First-principles data

| Crystal | Case | Method | Remark | Result |
|---|---|---|---|---|
| non-crystalline In-Zn oxide of metal composition In:Zn = 5:1 | In atom (bonded to 6 O at 2.13 to 2.25 Å), defect-free quenched configuration #5 | HSE06 on r2SCAN geometries | such values missed their lab check, which had only other elements; a learned potential made the glass | indium-115 quadrupolar coupling C_Q -103 MHz |
| amorphous In-Zn oxide (In:Zn = 2:1) | In atom (bonded to 5 O at 2.06 to 2.22 Å), defect-free, quenched sample 8 | r2SCAN meta-GGA | such values missed their lab check, which had only other elements; a learned potential made the glass | indium-115 quadrupolar coupling C_Q 228 MHz; EFG asymmetry parameter η 0.24 |